- tetragonal Ti2WGe2 in P4/mbm, no. 127: r²SCAN density of states within about 0.2 eV of the Fermi energy 0.350 states/eV per atom
- tetragonal CaScTiPt2 (100) in I-4m2, no. 119, 8.7-Å-thick slab: r2SCAN+SOC density of states within about 0.2 eV of the Fermi energy 1.041 states/eV per atom
- orthorhombic iridium monoboride (010) in Pnma, no. 62, 7.6-Å-thick slab: SCAN+rVV10 density of states within about 0.2 eV of the Fermi energy 0.228 states/eV per atom
- VMo2 in C2/m, (001) surface, 8.7 Å film: LDA density of states within about 0.2 eV of the Fermi energy 0.793 states/eV per atom
- Y2Ni2Cu3 in C2/m, (100) surface, 8.8 Å film: GGA-PBEsol density of states within about 0.2 eV of the Fermi energy 0.581 states/eV per atom
- tetragonal CaRu2C2 (100) in I4/mmm, no. 139, 3.8-Å-thick slab: HSE06 density of states within about 0.2 eV of the Fermi energy 0.386 states/eV per atom
- monoclinic Fe3Pt2Pd (001) in P2/m, no. 10, 19.6-Å-thick slab: r²SCAN density of states within about 0.2 eV of the Fermi energy 0.638 states/eV per atom, spin polarization P close to the Fermi level -56.64 %, largest single-site spin moment (m_max) 3.282 μB
- monoclinic TiRuO4 (001) in P2_1/c, no. 14, 9.7-Å-thick slab: GGA-PBEsol density of states within about 0.2 eV of the Fermi energy 0.389 states/eV per atom
- monoclinic Nb2W3Mo6 (110) in C2/m, no. 12, 8.8-Å-thick slab: r²SCAN density of states within about 0.2 eV of the Fermi energy 0.776 states/eV per atom
- orthorhombic Mg2LaY2 in Cmcm, no. 63: mBEEF density of states within about 0.2 eV of the Fermi energy 1.164 states/eV per atom
- trigonal In2AlAs3 (10-10) in P-3m1, no. 164, 16.9-Å-thick slab: LDA density of states within about 0.2 eV of the Fermi energy 0.414 states/eV per atom
- tetragonal BaPt2Ga2 (100) in P4/nmm, no. 129, 6.7-Å-thick slab: LDA (remark: doubtful) density of states within about 0.2 eV of the Fermi energy 0.404 states/eV per atom